Computed values

According to DFT (r2SCAN), a TaMn2Si(110) slab in Fm-3m (film thickness 8.2 Å) has a magnetization M of 0.62 μ_B/atom. At the optB86b-vdW level, a MnSn(10-11) slab in P6/mmm (film thickness 7.4 Å) shows a magnetization M of 1.41 μ_B/atom. According to DFT-PBEsol, a ScMn2Ga4(101) slab in I4/mmm (film thickness 11.9 Å) has a magnetization M of 0.59 μ_B/atom. According to DFT-PBEsol, VAl5 in P6_322 has a magnetization M of 0.05 μ_B/atom. According to hybrid DFT (HSE06), a Ni3Fe(100) slab in P4/nmm (film thickness 6.1 Å) has a magnetization M of 1.41 μ_B/atom. According to DFT (LDA), a UHg2(10-10) slab in P6/mmm (film thickness 13.2 Å) has a magnetization M of 1.06 μ_B/atom. According to PBEsol+SOC, VH4O2ICl in Cm (remark: not the ground state) has a magnetization M of 0.33 μ_B/atom. At the DFT (r2SCAN) level, the (100) surface of ScCoNiGe2 in I-4m2 (3.8 Å film) (remark: doubtful) shows a magnetization M of 0.11 μ_B/atom.